Calculated properties

With ωB97M-V//ωB97X-D3(BJ), we obtain for gaseous AsMe(OiPr) (name: isopropoxo(methyl)arsenic) (remark: not checked against measurements) an adiabatic electron affinity of 0.76 eV. Calculations on gaseous Se(hmds) (name: (bis(trimethylsilyl)amido)selenium) with ωB97M-V//ωB97X-D3(BJ) (remark: not checked against measurements) yield an adiabatic electron affinity of 1.95 eV.